| crystal | symmetry | case | method | remark | a_iso(⁸⁷Sr) [MHz] | ⁸⁷Sr anisotropic hyperfine coupling b (A∥ = a + 2b) [MHz] |
|---|---|---|---|---|---|---|
| tetragonal SrTiO3 | I4/mcm | Na on Sr's site next to Sc on Ti's site, charge -1, spin 1/2, about C1 symmetry, nucleus: Sr with 12 O at 2.63 to 2.88 Å, 2.87 Å from the atom with the most spin | r2SCAN on HSE06 geometries | this charge is never the stable one; some of the distortion may be the host's own; the isotropic part lacks core polarization | 3.44 | -0.13 |
| ordered Hf0.5Zr0.5O2 | Pc, No. 7 | Mg_{Hf}-Sr_{Hf} complex, polar orthorhombic phase, Hf and Zr in alternate (001) planes, charge -1, spin 1/2, about C1 symmetry, nucleus: Sr with 7 O at 2.32 to 2.49 Å, part of the defect, 3.2 Å from the atom with the most spin | DFT-HSE06 | this charge is never the stable one; the isotropic part lacks core polarization | -9.26 | -3.43 |